At the r2SCAN level, Ce1 Ru1 Si2 in #11 shows an occupation n_3p per Si atom of 2.6 and an occupied Si 3p band centre relative to E_F of -3.43 eV.
At the r2SCAN+rVV10 level, NH4AmHP3O10 in P-1 shows an occupation n_2p per N atom of 4.2, a N 2p-band center vs. VBM (occupied states) of -8.71 eV, an occupation n_1s per H atom of 0.4, a H 1s-band center vs. VBM (occupied states) of -8.83 eV, an occupation n_6d per Am atom of 1.1 and an Am 6d-band center vs. VBM (occupied states) of -5.45 eV.
According to r2SCAN, Ir1 Sb1 Y1 in #62 has an occupation n_5p per Sb atom of 3.5 and an occupied Sb 5p band centre relative to E_F of -4.06 eV.
According to r2SCAN, Al3 Co4 Sc1 in #123 has an occupation n_3d per Sc atom of 2.1, an occupied Sc 3d band centre relative to E_F of -2.46 eV, an occupation n_3d per Co atom of 8.0, an occupied Co 3d band centre relative to E_F of -1.91 eV, an occupation n_3p per Al atom of 2.4 and an occupied Al 3p band centre relative to E_F of -3.79 eV.
According to r2SCAN, In3 Ir1 La1 Mg1 in #51 has an occupation n_5d per La atom of 2.2, an occupied La 5d band centre relative to E_F of -2.20 eV, an occupation n_4f per La atom of 0.2, an occupied La 4f band centre relative to E_F of -1.28 eV, an occupation n_5d per Ir atom of 8.2 and an occupied Ir 5d band centre relative to E_F of -2.38 eV.
According to r2SCAN, YPt8P2 in C2/m has an occupation n_4d per Y atom of 1.9, an occupied Y 4d band centre relative to E_F of -3.48 eV, an occupation n_5d per Pt atom of 8.9, an occupied Pt 5d band centre relative to E_F of -3.64 eV, an occupation n_3p per P atom of 3.4 and an occupied P 3p band centre relative to E_F of -6.33 eV.
At the r2SCAN level, Pd7Cu4Ga in P-3m1 shows an occupation n_4p per Ga atom of 2.1 and an occupied Ga 4p band centre relative to E_F of -4.13 eV.
According to r2SCAN, Sr2Co2CP2 in C2/m has an occupation n_3d per Co atom of 7.9, an occupied Co 3d band centre relative to E_F of -2.65 eV, an occupation n_2p per C atom of 3.4, an occupied C 2p band centre relative to E_F of -3.88 eV, an occupation n_3p per P atom of 4.2 and an occupied P 3p band centre relative to E_F of -3.64 eV.